Simulation summary

americium oxychloride [P4/nmm, No. 129]; LDA+U; largest atomic spin magnetic moment 5.329 Bohr magnetons